We ran transition-state theory on r2SCAN+rVV10 on the reaction Mo(CO)6 → Mo(CO)5* + CO at a full inhibitor layer of (dimethylamino)trimethylsilane (bound by SiMe3(NMe2) + H* → SiC3H9* + C2H7N; 2.8 per nm²), less one molecule per cell, on amorphous SiO2 with 4.1 OH per nm² (1.45 nm² cell, gas at 10 Pa) (remark: not checked against measurements; one patch of a glass that a learned potential made; the slab has a lower form; with estimated vibrations) and found that its log10 of the net rate per site in s⁻¹, ignoring competing reactions (150 °C) is -10.1, its log10 of the net rate per site in s⁻¹, ignoring competing reactions (250 °C) is -8.2 and its log10 of the net rate per site in s⁻¹, ignoring competing reactions (350 °C) is -6.8.
When the reaction MoO2Cl2 → MoO2Cl* + Cl* at a full inhibitor layer of butylphosphonic acid (bound by BuPO3H2 → PC4H10O3* + ½ H2; 5.4 per nm²), less one molecule per cell, on W(110) (clean surface) (1.48 nm² cell, gas at 10 Pa) is calculated with transition-state theory on r2SCAN+rVV10 (remark: not checked against measurements; from a constrained structure, not a true saddle; other bonds change too; the adsorbed precursor is ionized, so this holds only at about one per cell; the inhibitors move aside, over an unknown barrier; the reference layer relaxed to a lower form; the top may be a constrained point on the way into the layer; with estimated vibrations), the log10 of the net rate per site in s⁻¹, ignoring competing reactions (250 °C) is 3.8, the log10 of the net rate per site in s⁻¹, ignoring competing reactions (400 °C) is 3.5 and the log10 of the net rate per site in s⁻¹, ignoring competing reactions (550 °C) is 2.7.
When the reaction RuO4 → RuO3* + O* at a full inhibitor layer of hexafluoroacetylacetone (enol) (bound by Hhfac → C5HO2F6* + ½ H2; 2.7 per nm²), less one molecule per cell, on Cu(111) (clean surface) (1.48 nm² cell, gas at 10 Pa) is calculated with transition-state theory on r2SCAN+rVV10 (remark: not checked against measurements; an unconfirmed saddle; the inhibitors move aside, over an unknown barrier; the product can fall back, so it assumes a further step that takes 1 s; with estimated vibrations), the log10 of the net rate per site in s⁻¹, ignoring competing reactions (150 °C) is -5.7, the log10 of the net rate per site in s⁻¹, ignoring competing reactions (250 °C) is -4.5 and the log10 of the net rate per site in s⁻¹, ignoring competing reactions (350 °C) is -3.6.
We ran transition-state theory on rev-vdW-DF2//r2SCAN+rVV10 on the reaction MoO2Cl2 → MoOCl2* + O* at a full inhibitor layer of bis(dimethylamino)dimethylsilane (bound by SiMe2(NMe2)2 → SiC6H17N2* + ½ H2; 1.9 per nm²) on Ru(0001) (clean surface) (1.57 nm² cell, gas at 10 Pa) (remark: not checked against measurements; from a constrained structure, not a true saddle; the adsorbed precursor is ionized, so this holds only at about one per cell; the inhibitors move aside, over an unknown barrier; the product can fall back, so it assumes a further step that takes 1 s; the rate leaves out the wait in a deeper state, so may be far too fast; the top may be a constrained point on the way into the layer; with estimated vibrations) and found that its log10 of the net rate per site in s⁻¹, ignoring competing reactions (250 °C) is 3.2, its log10 of the net rate per site in s⁻¹, ignoring competing reactions (400 °C) is -0.5 and its log10 of the net rate per site in s⁻¹, ignoring competing reactions (550 °C) is -2.8.
When the reaction Mo(NMe2)4 → Mo(NMe2)3* + NMe2* (Mo(NMe2)4 = tetrakis(dimethylamido)molybdenum) at a full inhibitor layer of (dimethylamino)trimethylsilane (bound by SiMe3(NMe2) → SiC5H14N* + ½ H2; 2.0 per nm²), less one molecule per cell, on Mo(110) (clean surface) (1.54 nm² cell, gas at 10 Pa) is calculated with transition-state theory on optB88-vdW//r2SCAN+rVV10 (remark: not checked against measurements; with estimated vibrations), the log10 of the net rate per site in s⁻¹, ignoring competing reactions (150 °C) is 4.2, the log10 of the net rate per site in s⁻¹, ignoring competing reactions (250 °C) is 4.1 and the log10 of the net rate per site in s⁻¹, ignoring competing reactions (350 °C) is 3.9.
When the reaction Mo(CO)6 → MoC6O6(NH2)* (in which the surface's Si-N bond parts, with what it took from the surface in brackets) at a full inhibitor layer of 2,2,6,6-tetramethyl-3,5-heptanedione (enol) (bound by Hthd + NH2* → C11H19O2* + NH3; 1.7 per nm²) on amorphous Si3N4 with 4.3×10¹⁴ cm⁻² NH2 and 4.3×10¹⁴ cm⁻² NH (1.16 nm² cell, gas at 10 Pa) is calculated with transition-state theory on rev-vdW-DF2//r2SCAN+rVV10 (remark: not checked against measurements; from a constrained structure, not a true saddle; its edge-sharing tetrahedra may be unusually reactive; one patch of a glass that a learned potential made; the final products' energy is unknown; the slab has a lower form; with estimated vibrations), the log10 of the net rate per site in s⁻¹, ignoring competing reactions (150 °C) is -53.1, the log10 of the net rate per site in s⁻¹, ignoring competing reactions (250 °C) is -43.0 and the log10 of the net rate per site in s⁻¹, ignoring competing reactions (350 °C) is -36.2.
We ran transition-state theory on optB88-vdW//r2SCAN+rVV10 on the reaction Hf(NEtMe)4 → HfC12H32N4(H)* (in which the surface's O-H bond parts, with what it took from the surface in brackets; Hf(NEtMe)4 = tetrakis(ethylmethylamido)hafnium) at a full inhibitor layer of butanethiol (bound by BuSH + OH* → C4H9S* + H2O; 3.3 per nm²), less one molecule per cell, on amorphous HfO2 with 6.7 OH/nm² (1.19 nm² cell, gas at 10 Pa) (remark: not checked against measurements; from a constrained structure, not a true saddle; one patch of a glass that a learned potential made; the product can fall back, so it assumes a further step that takes 1 s; with estimated vibrations) and found that its log10 of the net rate per site in s⁻¹, ignoring competing reactions (150 °C) is 2.7, its log10 of the net rate per site in s⁻¹, ignoring competing reactions (250 °C) is -1.4 and its log10 of the net rate per site in s⁻¹, ignoring competing reactions (350 °C) is -4.4.
When the reaction Mo(CO)6 → Mo(CO)5* + CO at a full inhibitor layer of hexanethiol (bound by HexSH + OH* → C6H13S* + H2O; 4.5 per nm²) on amorphous Al2O3 with 7.2 OH/nm² (1.11 nm² cell, gas at 10 Pa) is calculated with transition-state theory on optB88-vdW//r2SCAN+rVV10 (remark: not checked against measurements; from a constrained structure, not a true saddle; one patch of a glass that a learned potential made; the final products' energy is unknown; the slab has a lower form; with estimated vibrations), the log10 of the net rate per site in s⁻¹, ignoring competing reactions (150 °C) is -55.1, the log10 of the net rate per site in s⁻¹, ignoring competing reactions (250 °C) is -44.6 and the log10 of the net rate per site in s⁻¹, ignoring competing reactions (350 °C) is -37.5.
We ran transition-state theory on optB88-vdW//r2SCAN+rVV10 on the reaction [C5H4N]* + Hf(NMe2)4 → NMe2* + [C5H4N]Hf(NMe2)3* (Hf(NMe2)4 = tetrakis(dimethylamido)hafnium) at a full inhibitor layer of pyridine (bound by pyridine → C5H4N* + ½ H2; 4.5 per nm²) on bare TiN(100) (1.78 nm² cell, gas at 10 Pa) (remark: not checked against measurements; from a constrained structure, not a true saddle; the final products' energy is unknown; with estimated vibrations) and found that its log10 of the net rate per site in s⁻¹, ignoring competing reactions (150 °C) is -67.9, its log10 of the net rate per site in s⁻¹, ignoring competing reactions (250 °C) is -56.4 and its log10 of the net rate per site in s⁻¹, ignoring competing reactions (350 °C) is -48.5.